DFT results

* Zr:HfO₂ in the monoclinic P21/c structure at 50% cation substitution, the dopants filling consecutive adjacent cation planes normal to the polar phase's c axis, Hf₁₆Zr₁₆O₆₄ supercell, cell shape and volume relaxed to zero stress: r²SCAN+rVV10 monoclinic angle 99.2 degrees, volume per cation site 34.63 Å³
* P21/c HfO₂ with 18.8% of the cations replaced by Yb, charge-balanced by O vacancies at 4.69% site concentration, zero stress, one Hf₂₆Yb₆O₆₁ special quasirandom structure (SQS): r²SCAN+rVV10 monoclinic angle 98.8 degrees, volume per cation site 35.04 Å³